| Compound | Symmetry | System | Theory | Remark | Semilocal ionization energy [eV] | Semi-local DFT electron affinity (EA) [eV] |
|---|---|---|---|---|---|---|
| Y2HgSe2S2 | P-3m1 | (01-11) surface | r²SCAN+rVV10 | about 0.6 eV more on a face of like energy | 5.92 | 3.86 |
| SrTa₂O₆(0 1 0) slab | Pbcn, #60 | against: SiC | r2SCAN meta-GGA | about 0.6 eV less on a face of like energy | 7.81 | 2.87 |